{"compound": "F on O's site in amorphous InGaZnO4", "system": "at an O site originally bonded to Zn at 1.96 Å, In at 2.03 Å, In at 2.08 Å", "method": "HSE", "remark": "a learned potential made the glass; not checked against measurements; one site in one model; one of its charges may have a lower form; the ion has left its site, so it's more like an interstitial near a neutral vacancy; includes a lasting rearrangement of the glass", "(+/−) charge transition level below the CBM [eV]": -0.13}